Computed values

Within HSE06, Al on Sn's site next to In on Sn's site in rutile SnO2 (P42/mnm) (in its lowest form at each charge) (remark: the supercell may bias an open shell's anisotropy; not checked against measurements) is found to have a slope of the formation energy with tensile biaxial strain in the (001) plane (charge -1, Fermi level at the valence band top) of 8 meV/% and a slope of the formation energy with tensile strain under uniaxial stress along [100] (charge -1, Fermi level at the valence band top) of 2 meV/%.

Within r2SCAN, GaSb (F-43m) with Zn on 6.25% of the Ga sites (1.1×10²¹ cm⁻³) (periodic array of neutral dopants, at the undoped r2SCAN+rVV10 lattice) is found to have a mean linear lattice strain if the cell were freed of -0.122 % and a linear lattice strain per dopant density of -1.11 Å³.

Within ωB97M-V/SMD//B3LYP-D4, the aqueous cleavage of the Si-C bond of SiF3-C≡CH (a cluster model of a low-k film, as made or after a plasma) by water (3 further explicit waters, in pure water, associative path) (remark: this method missed its lab check; in ωB97M-V/SMD it lies below a neighboring minimum, so is no barrier from that side) is found to have a Gibbs energy of the second transition state relative to the separated reactants (H transfer, 25 °C) of 3.4 kJ/mol.

The reaction Ga* + 3 F* + PMe3(g) → Ga vacancy + GaF3(PMe3)(g) at a top Ga atom (originally bonded to 5 F) on GaF₃ in the amorphous phase (1.39 nm² cell) was studied in ωB97M-V//r2SCAN+rVV10 (remark: not checked against measurements; one site of one small amorphous model), where its overall reaction energy per atom removed equals 1.29 eV.

The vacancy-Si pair (Vac_O–Si_Hf) in ferroelectric orthorhombic hafnium(IV) oxide (charge +2, at a 3-fold site of O, C1 symmetry, local vibrational mode: the highest of 2, mainly a stretch of O-Si) was studied in HSE06 at r2SCAN's lattice (remark: its lab check passed, but had no case like this; the structure may be metastable in r2SCAN), where its harmonic wavenumber equals 844 cm-1.

An O atom (of a hydroxyl; neighbours In at 2.20 Å (which has 5 O), In at 2.27 Å (4 O), In at 2.27 Å (6 O); H at 1.028 Å; 1.03 Å from the defect) at interstitial H (charge -1; as a hydroxyl; nearest metals In at 2.5 Å, In at 2.6 Å, In at 2.8 Å, In at 2.9 Å and In at 3.3 Å) in non-crystalline In₂O₃ was studied in HSE06 ΔSCF on r2SCAN geometries (remark: a learned potential made the glass; it may ionize in a larger cell; metals trap two of the electrons, and in HSE06 such forms are almost never as stable as charge +1; without the cell's charged background, about 0.2 eV higher per unit of positive charge), where its core-level O 1s binding-energy shift (relative to its element's mean in the defect-free film) equals 0.78 eV.

Within r2SCAN, substitutional Au on the Ga site (Au_Ga) in β-gallium sesquioxide (on the Ga site with 6 O neighbours at a mean 2.00 Å, net spin 0 μB at charge +2 and 1 μB at charge +1) is found to have a mass-weighted displacement ΔQ between the charge states (+2/+1) of 2.07 amu^½ Å and a largest displacement of an atom between the charge states (+2/+1) of 0.24 Å.

Within DD-RSH-CAM, As at an interstitial site (Asᵢ) in hexagonal boron nitride is found to have a distance from the As atom to its nearest neighbour, B (charge -3) of 2.05 Å.

Within G0W0@ωB97X-D3(BJ)//ωB97X-D3(BJ), gaseous HfCl(OMe) (name: chloro(methoxo)hafnium) (remark: not checked against measurements; the spin-orbit correction may lower a closed shell slightly too much) is found to have a binding energy of occupied level 1 (counted from the highest, with levels of like energy grouped) of 7.2 eV, a binding energy of occupied level 2 (counted from the highest, with levels of like energy grouped) of 11.5 eV, a binding energy of occupied level 3 (counted from the highest, with levels of like energy grouped) of 11.9 eV, a binding energy of occupied level 4 (counted from the highest, with levels of like energy grouped) of 12.5 eV, a binding energy of occupied level 5 (counted from the highest, with levels of like energy grouped) of 16.1 eV and a binding energy of occupied level 6 (counted from the highest, with levels of like energy grouped) of 16.2 eV.

Within r2SCAN on r2SCAN+rVV10 geometries, the reaction S-S + H2O → S-OH + H-S of one molecule with one S-S bond in amorphous GeS2 (at one 2.06 Å bond picked for a low transition state, with the attacked S bonded to 1 S and 1 Ge, and the leaving S to 1 S and 1 Ge at an angle of 106° to the bond) (remark: barely checked against measurements; a learned potential made the glass; other bonds change too; probably about 0.2 eV too low, to judge by coupled cluster on molecules) is found to have a transition-state energy (relative to the free gas and the empty glass) of 2.02 eV and an activation barrier (from the molecule's lowest state beside the bond) of 2.14 eV.

the elementary step AlH(CH₃)₂(ads) → Al(CH₃)₂(ads) + H(ads) on NiAl(110) terminated by both Al and Ni, at a 1-dimethylamino-2-propoxide precoverage of 2.4 nm⁻² (1.64 nm² cell, dmap: 1-dimethylamino-2-propoxide) was studied in RPBE//rev-vdW-DF2 (remark: the layer rearranges into a higher form than its reference, and a lower one may exist; the layer rearranges into a lower form than its reference; the layer has a lower arrangement that the search missed; only an estimate, as no saddle converged), where its reverse activation barrier from the separately adsorbed products equals 0.79 eV.

A Zn atom (bonded to 4 O; 3.70 Å from the defect) at an O vacancy (charge +2; the missing O was bonded to 2 In and 1 Ga; nearest metals Ga at 1.8 Å, In at 2.4 Å, In at 2.6 Å, Zn at 3.2 Å and In at 3.5 Å) in a-InGaZnO (In:Ga:Zn = 5:1:6) was studied in LAK on r2SCAN geometries (remark: such values missed their lab check; a learned potential made the glass), where its quadrupole coupling C_Q of ⁶⁷Zn equals 20.1 MHz.

Within harmonic transition-state theory on optB88-vdW//rev-vdW-DF2, the conversion of adsorbed Ru(cymene)(chd) into adsorbed Ru(cyclo[C(CH(CH₃)₂)CHCHC(CH₂)CHCH])(chd) and adsorbed H on Ru(0001) precovered with 5.7 CO per square nanometre (1.59 nm² cell, chd: 1,3-cyclohexadiene, cymene: p-cymene) (remark: the same calculation in rev-vdW-DF2 missed its lab check on clean surfaces' barriers; any barrier to entering the layer is left out; may be too fast, as any rise to the separated fragments isn't counted) is found to have a log10 of the reaction probability per collision from the gas (300 °C, if the layer doesn't block it) of 0.0.

Within PBEsol, the band of the antisymmetric Mo-Cl stretch of Cl bonded to Mo (mixed with the motion of the slab's own bonds; 2 modes per cell) at the reacting site after the step Si-H* + MoOCl4 → Si-MoOCl3* + HCl on H-passivated Si(100)-2×1 surface made up of H–Si–Si–H dimers (1.2 nm² cell) (remark: the product may have lower forms) is found to have a mean length of the stretching bonds of 2.291 Å.

a near-interface O vacancy with added NH, for a-HfO₂ on a-Al₂O₃ (0.1 Å into the amorphous Al2O3 from interface 1) was studied in r2SCAN (remark: one site in one model; shallow levels aren't counted; the passivant doesn't stay bonded at the defect; includes a wider rearrangement of the stack; a more oxidized form may be more stable; its depth differs with its charge), where its stable charge with the Fermi level at the VBM of amorphous HfO2 equals 6 e and its stable charge with the Fermi level at the CBM of amorphous HfO2 equals -2 e.

Within r2SCAN on HSE06 geometries, the H-Y pair (Hᵢ–Y_Hf) in hafnium zirconate (Pc) (polar orthorhombic phase, Hf and Zr in alternate (001) planes, charge -1, spin 1/2, about C1 symmetry, nucleus: Zr with 7 O at 2.03 to 2.30 Å, 3.55 Å from the atom with the most spin) (remark: hardly checked against measurements for such a metal; this charge is never the stable one; the orbital term is left out, and may be large; the isotropic part lacks core polarization; in a test radical the isotropic part was over 25% off the all-electron value) is found to have an axial ⁹¹Zr hyperfine coupling b (A∥ = a + 2b) of -0.67 MHz.

Within r2SCAN ΔSCF on r2SCAN+rVV10 geometries, a surface N atom (bonded to 3 Ga, and to Pt of the adsorbate; 0.1 Å above the adsorbate-free surface's top heavy atom) beside reacted Pt(MeCp)Me3 (split into C8H13Pt (on Ga and N) and CH3 (on Ga)) on bare (101̄0) face of GaN (coverage 1.01 per nm²) (remark: its lab check passed, but had no case like this; other products may be lower) is found to have a core-level N 1s binding energy (from the vacuum level of the adsorbate-free surface, calibrated to one measured line) of 401.28 eV, a core-level N 1s binding-energy shift (relative to the substrate's own line) of -0.51 eV, an initial-state part of the N 1s shift (relative to the substrate's own line) of -0.32 eV and a final-state (screening) part of the N 1s shift (relative to the substrate's own line) of -0.19 eV.

Within harmonic transition-state theory on r2SCAN+rVV10//rev-vdW-DF2, the surface reaction SiH₃Cl* → SiH₃* + Cl* over Si-terminated TaSi₂(101̄2) with a preadsorbed Cl density of 9.2 per nm² (1.53 nm² cell) (remark: the same calculation in rev-vdW-DF2 missed its lab check on clean surfaces' barriers; the layer has a lower arrangement that the search missed; the barrier may be too high, as the path starts above the reactants' lowest state; the surface itself rearranges; counts from the reactant's rearranged layer; the top may be too high, as its layer is in a higher form than the reactant's; may include a further rebuilding of the surface; the layer is metastable) is found to have a log10 of the reaction probability per collision from the gas (300 °C, if the layer doesn't block it) of -28.7.

Within a mean-field microkinetic model on rev-vdW-DF2 (worse than guessing on published processes), thermal atomic layer deposition of CoSi₂ from Co(CH₂CHCH₂)(CO)₃ followed by SiH₃CH₃ on the mixed Co/Si-terminated CoSi₂(110) surface (doses: 10 Pa for 2 s then 100 Pa for 10 s, with 5 s purges) (remark: this model missed its lab check; the model has no sink for the precursor's carbon, so any that stays limits growth; no growth of CoSi2, with solid C favoured; that may be false, as this functional puts deposition too far uphill) is found to have a net Co growth per cycle (100 °C) of 0.00 atoms/nm², a net Si growth per cycle (100 °C) of 0.00 atoms/nm², a net Co growth per cycle (200 °C) of 0.00 atoms/nm², a net Si growth per cycle (200 °C) of 0.0065 atoms/nm², a net Co growth per cycle (300 °C) of 0.00 atoms/nm² and a net Si growth per cycle (300 °C) of 0.00 atoms/nm².

gaseous GeH2(vinyl) (name: dihydrido(vinyl)germanium) was studied in binary-encounter-Bethe (BEB) theory on Hartree-Fock orbitals with an ωB97M-V threshold (remark: this method missed its lab check), where its peak total electron-impact ionization cross section equals 9.23 Å².

Cleavage through a sheet of interstitial H in the (100) plane of Mo (Im-3m) (5.03 H per nm² or 1 per 2 primitive cells of the plane, neutral cell, cut between atomic planes 1.58 Å apart, with H on the relaxed surface after cleaving) was studied in r2SCAN (remark: r2SCAN probably overstates the clean faces' magnetism), where its Bader charge of H equals -0.47 e, its shortest H-Mo distance equals 1.911 Å and its height of H above the outermost host atom equals 1.43 Å.

The recoil ejection of SiO from the surface of Si₀.₅Ge₀.₅(100)-2×1:H (one per dimer atom) + O (6.5 per nm²) (kick along the outward normal to the group SiO as a whole with ligands that it shared with its neighbours, which has 1 Si-Ge, 2 Si-O and 1 O-Si bonds to the surface and whose Si lies 2.45 Å below the highest atom, 1.22 nm² cell at 0 K) was studied in r2SCAN molecular dynamics (remark: not checked against measurements), where its outward kinetic energy left to the SiO once it has escaped (estimated after a recoil of 17.73 eV) equals 1.04 eV.

Within r2SCAN+rVV10//rev-vdW-DF2, HCOO adsorbed on Cl-precovered Rh(211) with 5.6 Cl atoms per nm² (1.07 nm² cell) (remark: the same calculation in rev-vdW-DF2 missed its lab check on clean surfaces; the slab's lower magnetic state isn't used) is found to have a formation energy (against H2O(g), CH4(g) and H2(g)) of 1.65 eV and a change in adsorption energy from the clean surface (positive if weaker) of 0.88 eV.

Within DD-PBE0, one added water molecule (whole or as two hydroxyls) in amorphous In-Ga-Zn oxide (In:Ga:Zn = 2:1:2) (mean over sites beside voids) (remark: a learned potential made the glass; not checked against measurements, and a related check on crystals missed) is found to have an energy as two hydroxyls less that as the whole molecule of -0.28 eV.

Within harmonic transition-state theory on optB88-vdW//rev-vdW-DF2, the reaction Al(N(CH₃)₂)3* → Al(N(CH₃)₂)2* + N(CH₃)₂* on Al-terminated RuAl(100) precovered with 16.1 O per nm² (1.61 nm² cell) (remark: the same calculation in rev-vdW-DF2 missed its lab check on clean surfaces' barriers; the surface itself rearranges; the layer rearranges into a lower form than its reference; counts from the reactant's rearranged layer; the top may be too high, as its layer is in a higher form than the reactant's; may include a further rebuilding of the surface; only an estimate, as no saddle converged; may be too fast, as any rise to the separated fragments isn't counted) is found to have a log10 of the forward rate constant in s⁻¹ (200 °C) of -5.4, a log10 of the forward rate constant in s⁻¹ (300 °C) of -2.0 and a log10 of the forward rate constant in s⁻¹ (400 °C) of 0.3.

Within r2SCAN ΔSCF on r2SCAN+rVV10 geometries, a Cl atom (bonded to Mo, and to Y of the surface; Cl-Mo 2.67 Å, Cl-surface Y 2.77 Å) of intact adsorbed MoO2Cl2 on bare (111) surface of cubic bixbyite Y₂O₃ (coverage 0.52 per nm²) (remark: not checked against measurements; partly dissociated, with a bond stretched by over 18%; at best metastable, as a reacted form is lower) is found to have a core-level Cl 2p3/2 binding-energy shift (relative to Cl bonded to Mo in gaseous MoO2Cl2) of -3.11 eV, an initial-state part of the Cl 2p3/2 shift (relative to Cl bonded to Mo in gaseous MoO2Cl2) of -1.95 eV and a final-state (screening) part of the Cl 2p3/2 shift (relative to Cl bonded to Mo in gaseous MoO2Cl2) of -1.16 eV.

Within RPBE on r2SCAN geometries, B_Ti in a-Ti₃₅Al₁₅N₅₀ (mean over sites) (remark: not checked against measurements; a learned potential made the glass; some hops differ from the host atom's; only 2 sites gave a value; sites were chosen for an easy hop of the host's atom) is found to have a binding energy to a neighbouring Ti vacancy (positive if they attract) of 0.45 eV.

GaN (wurtzite), Fe content 4.17% of cation sites (stress-free, one quasi-random Ga46Fe2N48 cell) was studied in LDA (remark: not checked against measurements), where its longitudinal sound speed along c at open circuit equals 8.08 km/s.

The reaction TiH3* + F* → Ti vacancy + TiH3F(g) at a top Ti atom (originally bonded to 4 O and 2 F) on fluorinated anatase TiO2(101), with 10.3 F per nm² (1.16 nm² cell) was studied in HSE06-D3(BJ)//r2SCAN+rVV10 (remark: not checked against measurements; a state may be metastable), where its desorption energy of the etch product equals 4.14 eV.

The 10 non-hydroxyl O atoms (those within 4 Å of the defect) at interstitial H (charge +1; as a hydroxyl; nearest metals In at 2.6 Å, In at 2.8 Å, In at 2.9 Å, In at 2.9 Å and In at 3.1 Å) in amorphous In-Zn oxide (In:Zn = 5:1) was studied in r2SCAN (remark: not checked against measurements; a learned potential made the glass; without the cell's charged background, about 0.2 eV higher per unit of positive charge), where its mean initial-state O 1s binding-energy shift (relative to the same atoms without the defect) equals 0.15 eV.

Within r2SCAN + harmonic transition-state theory, a Si dangling bond (backed by two Si and one O) near the interface of Al-doped HfO2/SiO2 on Si(001) (0.4 Å into the Si from interface 4, the lower (001) face of Si against SiO2, total charge 0, reaction: Si• + H2 → Si-H + H) (remark: one path at one site in one model; the released atom ends up bonded, not free; an end point may not be fully relaxed; more than one step, with one saddle converged; only H's modes are counted; no tunnelling; the same calculation in HSE06 missed its lab check) is found to have a kinetic isotope effect on the reverse rate, hydrogen over deuterium (at 125 °C) of 4.1 and a kinetic isotope effect on the reverse rate, hydrogen over deuterium (at 400 °C) of 2.3.

Within RPBE//rev-vdW-DF2, the reaction Pt(CH3)3(Cp)* → Pt(cyclo[CCHCHCHCH])(CH3)3* + H* on Si-terminated PtSi(011) (axes b < a < c) precovered with 5.7 I per nm² (1.58 nm² cell) (remark: the surface itself rearranges; the layer rearranges into a higher form than its reference, and a lower one may exist; the reactant is unbound in this method, so this means little) is found to have an activation barrier from the adsorbed reactant of 3.40 eV.